GeSn6C (space group P3m1) (+2.4% biaxial strain in the (0001) plane) was studied in PET-MAD-S 1.6 (machine-learned potential), where its volume equals 30 Å³/atom.

tetragonal CaMgZn2Al intermetallic (space group I-4m2, No. 119) was studied in DFT (PBEsol), where its resistivity times mean free path, ρλ (along c) equals 10.68 10⁻¹⁶ Ω m².

rhombohedral PbLa2TiO6 (lead lanthanum titanium oxide) (space group R-3, No. 148) was studied in evGW0@r2SCAN, where its theoretical smallest direct gap equals 3.346 eV.

Mg5CdSe6 (space group Cm) was studied in optB88-vdW (remark: doubtful: it includes the strain energy of another functional's geometry), where its energy of mixing from CdSe and MgSe in the F-43m structure equals 0.778 meV/atom.

Within DFT (PBEsol), cubic Be5Cu intermetallic (space group F-43m, No. 216) is found to have a bulk modulus of 134 GPa.

orthorhombic Ta2Ni2Sn intermetallic (space group Cmmm, No. 65) (on the lattice of Zr2Ni2Sn) was studied in PET-OMat-S (machine-learned potential) (remark: without LO-TO splitting), where its top optical phonon equals 252 cm-1.

tetragonal Ir2PdSi2 (iridium palladium silicide) (space group P4/mbm, No. 127) was studied in SevenNet-0 (machine-learned potential), where its elastic constant C44 equals 29.15 GPa, its Poisson's ratio (Hill average) equals 0.436, its longitudinal speed of sound in a polycrystal equals 4.736 km/s, its transverse speed of sound in a polycrystal equals 1.597 km/s and its elastic Debye temperature equals 224.0 K.

Within r2SCAN meta-GGA, rhombohedral CoGaF6 (cobalt gallium fluoride) (space group R-3, No. 148) is found to have an energy of formation of -2.5 eV/atom.

Within PET-OMAD-S (machine-learned potential), trigonal Cu2Ga3 intermetallic (space group P-3m1, No. 164) is found to have a volume of 15 Å³/atom.

Within PET-MAD-S 1.6 (machine-learned potential), SrScPt2Ga2 (space group P-3m1) is found to have a shear modulus (Hill average) of 32.17 GPa, a Young's modulus (Hill average) of 85.25 GPa, an elastic constant C11 of 162.1 GPa, an elastic constant C12 of 88.03 GPa, an elastic constant C13 of 47.07 GPa and an elastic constant C33 of 91.69 GPa.

rhombohedral V4W intermetallic (space group R-3m, No. 166) was studied in HSE06 hybrid DFT, where its lowest optical phonon at the zone centre (negative if imaginary) equals 178.7 cm⁻¹.

Within DFT (PBEsol), cubic RhTi3 intermetallic (space group Pm-3m, No. 221) (on the lattice of RhAl3) is found to have a density of states within about 0.2 eV of the Fermi level of 1.700 states/eV per atom and a mean Fermi velocity of 2.842 10⁵ m/s.